{"compound": "SrCu2O2", "space_group": "I41/amd", "method": "DFT (PBEsol)", "G [GPa]": 29, "elastic modulus [GPa]": 77}
{"compound": "La5AgTe4", "space_group": "Immm", "method": "DFT (r2SCAN)", "G [GPa]": 25, "elastic modulus [GPa]": 64}
{"compound": "SmGaTe2", "space_group": "P21/m", "method": "DFT (r2SCAN)", "G [GPa]": 36, "elastic modulus [GPa]": 87}
{"compound": "tetragonal cerium dicarbide", "space_group": "I4/mmm", "method": "r2SCAN+rVV10", "G [GPa]": 39, "elastic modulus [GPa]": 103}
{"compound": "Th2Ru", "space_group": "C2/m", "method": "DFT (r2SCAN)", "G [GPa]": 32, "elastic modulus [GPa]": 82}
{"compound": "Nb2BeGe", "space_group": "P21/m", "method": "DFT (r2SCAN)", "G [GPa]": 120, "elastic modulus [GPa]": 296}
{"compound": "Cu16Zn7NiSn8Se24S8", "space_group": "P1", "method": "DFT (r2SCAN)", "G [GPa]": 27, "elastic modulus [GPa]": 71}
{"compound": "In7OsV8O32", "space_group": "C2/m", "method": "DFT (r2SCAN)", "G [GPa]": 46, "elastic modulus [GPa]": 117}